DFT results

When PbCdCl₄ in I4₁/amd, no. 141 is calculated with r²SCAN+rVV10, the formation energy is -1.31 eV per atom.
We ran r²SCAN+rVV10 on Cs8Co2Se6I3 in P1 and found that its formation energy is -1.19 eV per atom.
When LuUF6 in P21/m is calculated with DFT-r2SCAN, the density is 8.51 g/cm³, the energy above competing phases is 21 meV/atom and the cohesive energy is 6.06 eV/atom.
We ran DFT-r2SCAN on Na₂CoO₂ in Pnma, no. 62 and found that its formation energy is -1.34 eV per atom.
When SrAl2O(BO3)2 in R-3c is calculated with DFT-HSE06, the theoretical least direct gap is 6.42 eV, the density is 2.73 g/cm³ and the energy above competing phases is 3 meV/atom.
When Rb2CuAuCl6 in I4/mmm is calculated with r²SCAN+rVV10, the density is 4.18 g/cm³, the energy above competing phases is -3 meV/atom and the cohesive energy is 3.11 eV/atom.
We ran DFT-r2SCAN on Cs₂TlF₅ in Immm, no. 71 and found that its density is 4.52 g/cm³, its energy above competing phases is 83 meV/atom and its cohesive energy is 3.48 eV/atom.
We ran DFT-r2SCAN on SrV₂B₆ in Immm, no. 71 and found that its formation energy is -0.57 eV per atom.
When KMgNiF7 in Imma is calculated with DFT-r2SCAN, the density is 3.13 g/cm³, the energy above competing phases is 40 meV/atom and the cohesive energy is 4.00 eV/atom.
When AgIn₃Te₅ in P1, no. 1 is calculated with DFT-HSE06, the formation energy is -0.43 eV per atom.
When Na₂FeO₃ in C2, no. 5 is calculated with DFT-r2SCAN (remark: the magnetic order is undecided), the net magnetic moment is 0.00 μB per atom.
We ran r²SCAN+rVV10 on CsMn2SbS in Cmcm and found that its formation energy is -0.85 eV per atom.
We ran DFT-r2SCAN on NaLa₂PS₂ in P-3m1, no. 164 and found that its net magnetic moment is 0.00 μB per atom.
We ran r²SCAN+rVV10 on RbTlTe in P4/nmm, no. 129 and found that its theoretical band gap is 1.13 eV.
We ran DFT-r2SCAN on CeTiB4 in P6/mmm and found that its volume is 10.3 Å³ per atom.
When double perovskite Ca2FeOsO6 in P21/c is calculated with DFT-r2SCAN, the density is 6.16 g/cm³, the energy above competing phases is 42 meV/atom and the cohesive energy is 5.60 eV/atom.